According to rVV10, a nanosheet of HgTeCl in No. 2 (1-layer slab) has an electron affinity (EA) of 4.37 eV.
According to r²SCAN+D3(BJ)-ATM, the (100) surface of CuTa2O6 in Imm2 (5.7 Å film) has an electron affinity (EA) of 5.89 eV.
At the r2SCAN meta-GGA level, a (010)-oriented Ag2HgGeS3Se surface in No. 8 (slab thickness = 11.9 Å) shows an electron affinity (EA) of 4.99 eV.
At the HSE06 hybrid DFT level, a (100)-oriented NaAg2Cl3 surface in No. 139 (slab thickness = 9.7 Å) shows an electron affinity (EA) of 3.29 eV.
According to HSEsol, a (110)-oriented Ca2Ni3O8 surface in No. 12 (slab thickness = 5.0 Å) has an electron affinity (EA) of 4.46 eV.
At the AM05 level, a (11-20) slab of potassium niobate (KNbO3) in No. 148 (slab thickness = 10.9 Å) shows an electron affinity (EA) of 2.36 eV.
According to HISS, a nanosheet of ScBi2SbSe6 in No. 8 (1-layer slab) (remark: doubtful) has an electron affinity (EA) of 4.72 eV.
According to r2SCAN meta-GGA, a (110)-oriented double perovskite Ba2CdTeO6 surface (slab thickness = 5.9 Å) has an electron affinity (EA) of 4.31 eV.
According to r2SCAN meta-GGA, a (010)-oriented BeCdSe2 surface in No. 26 (slab thickness = 13.9 Å) has an electron affinity (EA) of 3.47 eV.
At the HISS level, a (11-20) slab of potassium hydrosulfide (KHS) in No. 160 (slab thickness = 9.8 Å) shows an electron affinity (EA) of 1.38 eV.
At the HSEsol level, a (010)-oriented Ag2HgSiS3Te surface in No. 8 (slab thickness = 7.9 Å) shows an electron affinity (EA) of 4.15 eV.
At the r2SCAN meta-GGA level, the (010) surface of CuVO3 in Cm (11.0 Å film) shows an electron affinity (EA) of 4.62 eV.